Computed values

When Ta2Cd2O7 (Fd-3m) is calculated with DFT-PBEsol, the ΔH_f is -2.31 eV/atom.

We ran HSE06+D3(BJ) on a two-dimensional (2D) nanosheet of LaI3 (Cmcm) (1 monolayer) (remark: doubtful: it includes the strain energy of another functional's geometry) and found that its ΔH_f is -1.98 eV/atom.

When AlIn2GaPAs3 (Cm) is calculated with PBEsol+D3 (remark: doubtful: it includes the strain energy of another functional's geometry), the ΔH_f is -0.28 eV/atom.

When Sc5As4S (Immm) is calculated with DFT-r2SCAN, the ΔH_f is -1.74 eV/atom.

When Hg2Zn3Se4Te (R3m) is calculated with r²SCAN+D4 (remark: doubtful: it includes the strain energy of another functional's geometry), the ΔH_f is -0.51 eV/atom.

When InPS3Se (P1) is calculated with WC (remark: doubtful: it includes the strain energy of another functional's geometry), the ΔH_f is -0.34 eV/atom.

We ran DFT-HSE06 on SnBeSb2 (I-42d) (remark: doubtful: it includes the strain energy of another functional's geometry) and found that its ΔH_f is -0.04 eV/atom.

We ran PET-MAD-S 1.6 (machine-learned potential) on In4Pd5Zr (P4/mmm) and found that its ΔH_f is -0.59 eV/atom.